{"compound": "YCuSi (yttrium copper silicide)", "space_group": "P-6m2", "system": "neutral Si vacancy (V_Si), 36-atom cell", "method": "BEEF-vdW", "density of electronic states g(E) within roughly 0.4 eV on either side of the Fermi level [states/eV per atom]": 0.615}
{"compound": "β-gallium monotelluride", "system": "substitutional Ge on the Te site (Ge_Te), 1 in 16", "method": "rVV10", "density of electronic states g(E) within roughly 0.4 eV on either side of the Fermi level [states/eV per atom]": 0.120}
{"compound": "intermetallic TiAu2", "space_group": "I4/mmm", "system": "substitutional Pt on the Ti site (Pt_Ti), 1 in 9", "method": "r²SCAN", "density of electronic states g(E) within roughly 0.4 eV on either side of the Fermi level [states/eV per atom]": 0.606, "spin polarization around the Fermi energy [%]": 19.46, "net μ_spin per cell [Bohr magnetons]": 3.441, "max. atomic spin moment ms [Bohr magnetons]": 0.648}
{"compound": "Ge2Si4Sn", "space_group": "P1", "method": "SCAN", "density of electronic states g(E) within roughly 0.4 eV on either side of the Fermi level [states/eV per atom]": 0.093}
{"compound": "intermetallic PuPt5", "space_group": "F-43m", "system": "substitutional Pd on the Pt site (Pd_Pt) (6-fold site), 1 in 20", "method": "HSE", "remark": "not the ground state", "density of electronic states g(E) within roughly 0.4 eV on either side of the Fermi level [states/eV per atom]": 0.615, "spin polarization around the Fermi energy [%]": 13.02, "net μ_spin per cell [Bohr magnetons]": 16.7, "max. atomic spin moment ms [Bohr magnetons]": 4.704}
{"compound": "BiRu2AlO6 (bismuth ruthenium aluminum oxide)", "space_group": "R3", "system": "substitutional Ge on the Al site (Ge_Al), 1 in 4", "method": "AM05", "density of electronic states g(E) within roughly 0.4 eV on either side of the Fermi level [states/eV per atom]": 0.573, "spin polarization around the Fermi energy [%]": -34.60, "net μ_spin per cell [Bohr magnetons]": 6.879, "max. atomic spin moment ms [Bohr magnetons]": 0.894}
{"compound": "HfTiSe3Te", "space_group": "P3m1", "method": "HSE06+D3(BJ)", "remark": "doubtful", "density of electronic states g(E) within roughly 0.4 eV on either side of the Fermi level [states/eV per atom]": 0.233}
{"compound": "ScFeSi (scandium iron silicide)", "space_group": "P4/nmm", "system": "neutral Sc interstitial (Sc_i), 24-atom cell", "method": "AM05", "density of electronic states g(E) within roughly 0.4 eV on either side of the Fermi level [states/eV per atom]": 0.770}
{"compound": "intermetallic Sc4PtZn2Ga", "space_group": "R-3m", "system": "substitutional Hf on the Sc site (Hf_Sc) (8-fold site), 1 in 16", "method": "HSE", "density of electronic states g(E) within roughly 0.4 eV on either side of the Fermi level [states/eV per atom]": 0.370}
{"compound": "intermetallic Cu3Al", "space_group": "P63/mmc", "system": "neutral Al-on-Cu antisite defect (Al_Cu), 24-atom cell", "method": "HISS", "density of electronic states g(E) within roughly 0.4 eV on either side of the Fermi level [states/eV per atom]": 0.222}
{"compound": "intermetallic CoCuAl", "space_group": "P21/m", "method": "AM05", "density of electronic states g(E) within roughly 0.4 eV on either side of the Fermi level [states/eV per atom]": 0.881, "spin polarization around the Fermi energy [%]": -57.10, "max. atomic spin moment ms [Bohr magnetons]": 1.317}
{"compound": "BaAg2Ge2 (barium silver germanide)", "space_group": "I4/mmm", "method": "GGA-PBEsol", "density of electronic states g(E) within roughly 0.4 eV on either side of the Fermi level [states/eV per atom]": 0.366}
{"compound": "intermetallic Sc4Rh2NiGa", "space_group": "R-3m", "system": "substitutional Hf on the Sc site (Hf_Sc) (next to 1 Ga, 3 Ni, 4 Rh and 6 Sc), 1 in 16", "method": "DFT-LDA", "density of electronic states g(E) within roughly 0.4 eV on either side of the Fermi level [states/eV per atom]": 0.628}
{"compound": "Sr2PdIn2Sn4", "space_group": "I4/mmm", "system": "La substituting for Sr, 1 in 8", "method": "BEEF-vdW", "density of electronic states g(E) within roughly 0.4 eV on either side of the Fermi level [states/eV per atom]": 0.496}
{"compound": "intermetallic Pd12Au3Bi", "space_group": "P4/mmm", "method": "r²SCAN", "density of electronic states g(E) within roughly 0.4 eV on either side of the Fermi level [states/eV per atom]": 1.035}
{"compound": "intermetallic YPt4GaAl2", "space_group": "R-3m", "system": "substitutional Zn on the Ga site (Zn_Ga), 1 in 4", "method": "HSE", "density of electronic states g(E) within roughly 0.4 eV on either side of the Fermi level [states/eV per atom]": 0.216}